LAK on r2SCAN geometries run on AlN (P63mc) at a doping level of 1.3×10²¹ cm⁻³ (2.78% substitution of N by As), periodic charge-neutral doping, pristine r2SCAN lattice constants, SOC not included (remark: not checked against measurements) finished: free-carrier-to-dopant ratio n_free/N_dop (carriers in host bands) = 0.00